{"formula": "BaCoOS", "sg": "Cmcm, orthorhombic", "case": "Co 2p XPS peak, reference: CoTe2, in space group 164", "xc": "r2SCAN", "BE relative to the VBM [eV]": 778.70, "core-electron binding energy shift (ΔCEBE) [eV]": 0.64, "final-state contribution to the core-level shift [eV]": 0.31}